Relaxed structures from a DFT study of the aqueous equilibrium [Cd(C2H3N3)(H2O)5]²⁺ + C2H3N3 ⇌ [Cd(C2H3N3)2(H2O)4]²⁺ + H2O; ligand, in any protonation state: 1,2,4-triazole

They can include metastable forms and fragments. Learned potentials proposed many of the starting structures.

A dissolved species (4 C, 1 Cd, 14 H, 6 N and 4 O atoms, charge +2, singlet), relaxed in B3LYP-D4 in a continuum of water:
29
pbc="F F F"
Cd 0.098 -0.011 -0.136
C 2.746 -1.059 3.105
N 3.643 -0.23 2.506
C 3.031 0.26 1.403
N 1.819 -0.249 1.337
N 1.634 -1.083 2.41
H 2.942 -1.61 4.023
H 3.478 0.957 0.698
C -3.706 1.215 -1.761
N -3.54 0.197 -2.649
C -2.358 -0.386 -2.343
N -1.832 0.249 -1.318
N -2.679 1.261 -0.946
H -4.568 1.879 -1.747
H -1.928 -1.236 -2.867
O -0.88 -1.618 1.386
O -0.792 1.955 0.956
O 0.783 -1.784 -1.579
O 1.435 1.394 -1.521
H 4.589 -0.017 2.823
H -4.179 -0.076 -3.397
H -0.142 -1.653 2.04
H -1.637 -1.248 1.867
H -1.654 1.997 0.48
H -1.015 1.782 1.885
H 1.751 -1.867 -1.608
H 0.47 -2.645 -1.258
H 1.209 1.293 -2.46
H 1.28 2.333 -1.329

A dissolved species (4 C, 1 Cd, 16 H, 6 N and 5 O atoms, charge +2, singlet), relaxed in B3LYP-D4 in a continuum of water:
32
pbc="F F F"
Cd 0.138 0.174 -0.022
C -1.409 -0.035 -4.035
N -0.256 0.597 -4.387
C 0.438 0.788 -3.242
N -0.26 0.293 -2.243
N -1.427 -0.228 -2.738
H -2.185 -0.326 -4.74
H 1.411 1.271 -3.174
C 1.317 -0.78 4.009
N 0.026 -0.494 4.331
C -0.585 -0.141 3.178
N 0.293 -0.212 2.201
N 1.496 -0.615 2.72
H 2.07 -1.096 4.727
H -1.629 0.151 3.087
O 2.606 -0.337 0.191
O -2.318 -0.699 -0.153
O -1.518 1.927 0.527
O 0.378 -2.268 -0.424
O 1.398 2.253 -0.177
H 0.03 0.874 -5.327
H -0.399 -0.537 5.258
H 2.555 -0.565 1.149
H 2.815 -1.171 -0.258
H -2.441 -1.616 0.136
H -2.305 -0.728 -1.138
H -2.326 1.4 0.403
H -1.561 2.618 -0.153
H 0.665 -2.718 0.386
H -0.485 -2.661 -0.631
H 2.312 1.993 0.023
H 1.157 2.885 0.518

A dissolved species (4 C, 1 Cd, 12 H, 6 N and 3 O atoms, charge +2, singlet), relaxed in B3LYP-D4 in a continuum of water:
26
pbc="F F F"
Cd -0.135 -0.478 -0.067
C 3.174 -0.305 2.625
N 3.945 -0.293 1.504
C 3.096 -0.335 0.454
N 1.865 -0.371 0.92
N 1.907 -0.352 2.29
H 3.57 -0.277 3.639
H 3.391 -0.338 -0.593
C -2.596 1.987 -2.535
N -3.227 2.326 -1.377
C -2.603 1.647 -0.39
N -1.638 0.929 -0.926
N -1.629 1.14 -2.281
H -2.87 2.375 -3.515
H -2.863 1.694 0.666
O 0.637 -0.487 -2.325
O -0.872 -0.26 2.199
O -0.769 -2.689 -0.214
H 4.965 -0.258 1.461
H -4.013 2.968 -1.272
H -0.087 0.036 -2.74
H 0.601 -1.364 -2.738
H 0.002 -0.338 2.647
H -1.395 -1.018 2.507
H -0.798 -3.131 0.651
H -1.657 -2.807 -0.59

A dissolved species (4 C, 1 Cd, 14 H, 6 N and 4 O atoms, charge +2, singlet), relaxed in B3LYP-D4 in a continuum of water:
29
pbc="F F F"
Cd 0.879 -0.165 0.089
C -1.436 2.154 0.311
N -0.098 1.881 0.335
C 0.479 3.067 0.522
N -0.48 3.993 0.604
N -1.703 3.435 0.474
H -2.203 1.394 0.172
H 1.545 3.274 0.596
C -2.788 -2.465 -0.164
N -2.783 -2.16 -1.49
C -1.663 -1.432 -1.708
N -1.018 -1.303 -0.569
N -1.726 -1.953 0.409
H -3.567 -3.048 0.325
H -1.36 -1.026 -2.671
O 0.14 -1.019 2.225
O 1.585 0.36 -2.119
O 2.215 -2.106 -0.229
O 2.873 0.664 1.062
H -0.37 4.997 0.745
H -3.482 -2.427 -2.184
H -0.636 -1.535 1.898
H 0.752 -1.675 2.594
H 2.452 -0.02 -2.335
H 1.694 1.318 -2.239
H 2.781 -2.29 0.538
H 1.662 -2.898 -0.326
H 3.538 -0.033 1.181
H 2.72 1.018 1.954

A dissolved species with 12 outer waters (4 C, 1 Cd, 38 H, 6 N and 16 O atoms, charge +2, singlet), relaxed in B3LYP-D4 in a continuum of water:
65
pbc="F F F"
Cd 0.393 -0.505 -0.616
C -2.177 1.481 -0.18
N -0.88 1.418 -0.582
C -0.481 2.691 -0.604
N -1.497 3.47 -0.23
N -2.587 2.717 0.045
H -2.812 0.608 -0.04
H 0.506 3.058 -0.877
C -2.61 -3.315 -2.212
N -2.89 -2.269 -3.032
C -2.014 -1.296 -2.697
N -1.239 -1.725 -1.722
N -1.615 -3.003 -1.412
H -3.141 -4.265 -2.229
H -1.967 -0.314 -3.163
O -0.695 -1.113 1.455
O 1.38 0.082 -2.685
O 1.823 -2.372 -0.363
O 2.055 0.658 0.598
H -1.52 4.51 -0.14
H -3.627 -2.225 -3.772
H -1.403 -1.752 1.285
H -0.099 -1.541 2.124
H 1.887 -0.722 -2.949
H 2.06 0.764 -2.448
H 2.427 -2.175 0.391
H 1.259 -3.14 -0.074
H 2.572 -0.005 1.113
H 1.693 1.311 1.258
O 3.117 1.893 -1.64
H 2.874 1.513 -0.766
H 4.043 1.607 -1.805
O 3.153 -1.498 1.862
H 2.474 -1.721 2.547
H 4.021 -1.683 2.25
O -1.187 1.105 3.09
H -1.211 0.367 2.441
H -2.034 1.604 3.008
O 2.585 -2.371 -3.002
H 2.442 -2.489 -2.033
H 3.545 -2.418 -3.128
O -3.422 2.713 2.799
H -4.292 2.311 2.942
H -3.353 2.831 1.827
O 1.08 2.416 2.391
H 0.86 3.255 1.96
H 0.209 2.019 2.65
O 0.217 -0.066 5.122
H -0.342 -0.357 5.859
H -0.391 0.409 4.503
O 0.982 -2.003 3.395
H 0.735 -1.36 4.114
H 0.847 -2.888 3.765
O 0.092 -4.333 0.286
H -0.207 -4.22 1.201
H -0.619 -3.915 -0.276
O -4.862 -2.218 -4.984
H -5.452 -1.449 -4.934
H -4.506 -2.195 -5.887
O -1.65 6.235 0.024
H -1.151 6.728 -0.647
H -1.316 6.569 0.872
O 5.713 1.061 -2.238
H 6.399 1.418 -1.651
H 5.804 0.098 -2.156

A dissolved species with 12 outer waters (4 C, 1 Cd, 38 H, 6 N and 16 O atoms, charge +2, singlet), relaxed in B3LYP-D4 in a continuum of water:
65
pbc="F F F"
Cd 0.21 -0.462 0.729
C 3.409 0.018 3.7
N 4.148 0.231 2.583
C 3.291 0.12 1.546
N 2.085 -0.15 2.006
N 2.158 -0.214 3.371
H 3.806 0.039 4.713
H 3.56 0.238 0.499
C -3.5 0.366 -1.397
N -2.929 -0.346 -2.4
C -1.759 -0.807 -1.906
N -1.624 -0.403 -0.662
N -2.725 0.345 -0.333
H -4.46 0.873 -1.474
H -1.047 -1.411 -2.462
O -1.046 -1.735 2.298
O -0.88 1.589 1.525
O 1.058 -2.356 -0.388
O 1.439 0.783 -0.92
H 5.173 0.437 2.532
H -3.275 -0.483 -3.383
H -0.714 -1.551 3.212
H -1.957 -1.338 2.293
H -1.718 1.521 1.025
H -1.149 1.53 2.478
H 1.717 -2.823 0.149
H 0.346 -3.027 -0.581
H 1.046 0.739 -1.824
H 1.323 1.722 -0.657
O -1.802 1.177 4.036
H -1.918 1.872 4.701
H -1.211 0.494 4.44
O 6.864 0.771 2.512
H 7.086 1.608 2.074
H 7.383 0.102 2.037
O -0.118 -0.848 4.69
H 0.03 -1.343 5.509
H 0.783 -0.613 4.318
O -3.435 -0.417 2.358
H -3.33 -0.015 1.468
H -3.061 0.244 2.978
O -0.833 -0.365 -5.51
H -0.59 0.119 -6.313
H -0.43 0.151 -4.765
O -3.498 -0.636 -5.062
H -2.542 -0.557 -5.319
H -3.767 -1.524 -5.341
O 0.332 1.025 -3.455
H -0.256 1.74 -3.107
H 1.073 1.497 -3.903
O -1.412 -4.405 1.81
H -2.313 -4.632 2.087
H -1.299 -3.452 2.049
O -0.904 -4.146 -0.845
H -1.66 -3.718 -1.275
H -1.192 -4.3 0.092
O 0.547 3.263 -0.059
H 0.058 2.827 0.678
H 0.927 4.078 0.3
O 2.439 2.28 -4.745
H 2.439 3.241 -4.609
H 3.295 1.988 -4.393
O -1.113 3.048 -2.282
H -0.57 3.201 -1.474
H -1.989 2.799 -1.952

A dissolved species with 12 outer waters (4 C, 1 Cd, 40 H, 6 N and 17 O atoms, charge +2, singlet), relaxed in B3LYP-D4 in a continuum of water:
68
pbc="F F F"
Cd 0.488 0.163 -0.847
C -0.087 0.928 2.352
N 0.186 1.369 1.093
C 0.343 2.685 1.227
N 0.17 3.006 2.511
N -0.101 1.904 3.241
H -0.278 -0.112 2.606
H 0.575 3.401 0.44
C 0.103 2.755 -4.31
N -0.623 3.569 -3.499
C -0.686 2.938 -2.305
N -0.032 1.798 -2.386
N 0.471 1.677 -3.656
H 0.334 2.98 -5.35
H -1.197 3.32 -1.425
O -3.338 1.311 -0.462
O 1.321 -1.745 0.232
O 2.77 0.934 -0.908
O -1.611 -0.9 -0.674
O 0.961 -0.935 -2.973
H 0.224 3.929 2.943
H -1.047 4.492 -3.744
H -2.751 0.528 -0.512
H -3.323 1.589 0.48
H 2.304 -1.678 0.199
H 1.105 -2.527 -0.34
H 2.986 1.256 -1.797
H 3.332 0.128 -0.773
H -1.672 -1.51 -1.447
H -1.56 -1.482 0.127
H 1.776 -1.486 -2.995
H 1.071 -0.149 -3.552
O -3.295 0.484 4.31
H -4.139 0.426 4.783
H -2.671 0.945 4.93
O 3.953 -1.442 -0.451
H 4.833 -1.674 -0.071
H 3.81 -2.006 -1.244
O 2.916 -2.838 -2.589
H 3.331 -3.372 -3.283
H 2.237 -3.414 -2.171
O -2.132 -1.981 3.934
H -1.49 -2.068 4.654
H -2.558 -1.099 4.074
O -1.215 -2.514 -2.837
H -0.477 -1.921 -3.124
H -1.729 -2.729 -3.63
O -0.615 -5.09 0.788
H -0.895 -4.198 1.111
H -1.439 -5.548 0.561
O 6.41 -2.075 0.619
H 7.004 -1.31 0.679
H 6.353 -2.408 1.529
O -1.09 -2.471 1.484
H -0.16 -2.174 1.442
H -1.428 -2.247 2.389
O -1.727 6.021 -4.201
H -2.696 6.042 -4.147
H -1.435 6.758 -3.64
O -3.455 2.248 2.166
H -3.394 1.613 2.918
H -2.803 2.935 2.368
O -1.387 1.795 5.729
H -0.891 1.247 6.355
H -0.812 1.863 4.926
O 0.678 -3.904 -1.331
H -0.058 -3.573 -1.89
H 0.249 -4.46 -0.635
